Simulation summary

According to MVS, AgCoSeS (space group Cm) has an electron band mass of 0.37 mₑ.